Computed values

Silver substituting for zinc (Ag_Zn) in CaRhZn (space group #12) (1 out of 12) was studied in HSE06 hybrid DFT, where its ΔE_sub equals 0.6 eV.